Computed values

CdCu₃O₄ (space group Pm), (001) biaxial strain, ε∥ = +3.6%, ε⊥ = 0
functional: r2SCAN
theoretical band gap: 0.0 eV

GaAlO3 (space group R3m), +2% biaxial strain in the (0001) plane, other dimensions held
functional: PBE+D4
mean electron effective mass: 0.29 m_e

CSiO4 (space group F-43m)
functional: PBEsol
remark: without LO-TO splitting
highest zone-center phonon frequency: 1305 cm-1

O₆PbSrTiZr (space group Pmm2)
functional: PBEsol
bulk modulus: 126 GPa

ordered AlSe₀.₇₅S₀.₂₅ (space group P3m1)
functional: PBE+D3(BJ)
theoretical smallest direct gap: 2.212 eV

BrNZr, 2D slab, under an in-plane biaxial strain of +2%
functional: SevenNet-l3i5+D3(BJ) (machine-learned potential)
energy relative to the unstrained cell: 9.105 meV/atom
mean in-plane stress, positive in tension: 2.848 N/m

Y2TaAsO8 (space group Cm), -3% biaxial strain in the (100) plane, other dimensions held
functional: PBE
mean electron effective mass: 1.59 m_e

ordered AlTe₀.₂₅Se₀.₂₅S₀.₅ (space group P3m1), P3m1-type order, 0% pairs of dissimilar atoms
functional: PBE+D3(BJ)
density: 3.238 g/cm³
mean distance to the nearest neighbour: 2.438 Å
lattice constant a: 3.724 Å
lattice constant c: 32.33 Å

ScCu2InO4 (space group C2/m)
functional: GLLB-SC
remark: doubtful
hole mass (harmonic mean over directions): 3.106 m_e

AgAsBrNi (space group R3m), P = 4.5 GPa
functional: PBE
density of states within about 0.2 eV of the Fermi level: 0.613 states/eV per atom
mean Fermi velocity: 3.474 10⁵ m/s

GeSb2Te4 (space group I-4m2)
functional: PBEsol
formation energy: 0.0 eV/atom
lab value: GeSb2Te4 (phase not stated): formation enthalpy -92 kJ/mol

B₇Ta₆W (space group C2/m), at the lattice parameters of Ta₆WC₇
functional: r2SCAN
mean distance to the nearest neighbour: 2.217 Å
mean distance from the B site to its 6 nearest neighbours: 2.227 Å